Q: What does transition-state theory on rev-vdW-DF2//r²SCAN+rVV10 give for the reaction O-H* + Hf(NMe2)4 → O-Hf(NMe2)3* + HNMe2 (Hf(NMe2)4 = tetrakis(dimethylamido)hafnium) at a full inhibitor layer of butylphosphonic acid (bound by BuPO3H2 + OH* → PC4H10O3* + H2O; 3.4 per nm²) on amorphous SiO2 with 4.1 OH per nm² (1.45 nm² cell, gas at 10 Pa) (remark: not checked against measurements; from a constrained structure, not a true saddle; one patch of a glass that a learned potential made; the slab has a lower form; with estimated vibrations)?
A: The log10 of the rate constant of the reaction from the adsorbed state in s⁻¹ (250 °C) is -36.9.